Computed values

transition-state theory on rev-vdW-DF2//r²SCAN+rVV10 run on low-cristobalite SiO2(101) with 4.9 single silanol groups per square nanometre, reaction Zr-O-H* + HfCl4 → Zr-O-HfCl3* + HCl (next cycle's ligand exchange; following O-H* + ZrCl4 → O-ZrCl3* + HCl and then O-ZrCl3* + H2O → O-ZrCl2(OH)* + HCl and then O-ZrCl2(OH)* + H2O → O-ZrCl(OH)2* + HCl and then O-ZrCl(OH)2* + H2O → O-Zr(OH)3* + HCl; the grafted Zr is bonded to one O and one OH of the surface), surface cell area 1.63 nm² (remark: r2SCAN+rVV10 missed its lab check on barriers; a lower path may exist; the products lie above the transition state) finished: log10 of the reaction rate per free site in s⁻¹ from the gas at 1 Torr and 400 °C = 4.0, log10 of the surface reaction rate constant in s⁻¹, starting from the adsorbed state, at 100 °C = -1.0, log10 of the surface reaction rate constant in s⁻¹, starting from the adsorbed state, at 200 °C = 2.0, log10 of the surface reaction rate constant in s⁻¹, starting from the adsorbed state, at 300 °C = 3.9, log10 of the surface reaction rate constant in s⁻¹, starting from the adsorbed state, at 400 °C = 5.3
transition-state theory on r²SCAN+rVV10 run on Si(111) with a single bromine atom chemisorbed on each first-layer silicon atom, etch step (*Si)3SiBr + HF(g) → (*Si)3SiF + HBr(g) (HF replacing Br), 1.15 nm² supercell (remark: this method missed its lab check on barriers; a higher saddle may lie on the way) finished: log10 of the reaction rate per free site in s⁻¹ from the gas phase at 1 Torr and 25 °C = -21.4, log10 of the reaction rate per free site in s⁻¹ from the gas phase at 1 Torr and 250 °C = -11.2, log10 of the reaction rate per free site in s⁻¹ from the gas phase at 1 Torr and 600 °C = -5.6, log10 k (k in s⁻¹, reaction from the adsorbed state, 25 °C) = -16.1, log10 k (k in s⁻¹, reaction from the adsorbed state, 250 °C) = -4.6
transition-state theory on RPBE//r²SCAN+rVV10 run on H-covered Si(001)-(2×1) whose reaction site has one Ge atom directly underneath, reaction SiCl2(g) + H* → SiHCl2* (insertion in a surface bond) at a surface Si atom, surface cell area 2.36 nm² (remark: not checked against measurements) finished: log10 of the reaction rate per free site in s⁻¹ from the gas at 1 Torr and 400 °C = -4.6, log10 of the reaction rate per free site in s⁻¹ from the gas at 1 Torr and 600 °C = -3.2, log10 of the reaction rate per free site in s⁻¹ from the gas at 1 Torr and 800 °C = -2.2, log10 of the reaction rate per free site in s⁻¹ from the gas at 1 Torr and 1000 °C = -1.6